Simulation summary

We ran r2SCAN with HSE06 band edges on a vacancy on the Cu sublattice in chalcopyrite CuBSe2 (space group I-42d, #122) (in the growth regime where the defect forms most readily) and found that its formation energy for EF in the middle of the band gap is -0.88 eV.